First-principles data

CdBr2, ultrathin sheet by HSE06@PBE → EA 3.6 eV